DFT results

DFT (r2SCAN) run on La3Al4Sn2 [C2/m, no. 12] finished: resistivity–mean free path product along the worst axis = 39.5 ×10⁻¹⁶ Ω m²
hybrid DFT (HSE06) run on Rb3Ag(SeO4)2 [P-3m1, no. 164] finished: computed band gap = 4.26 eV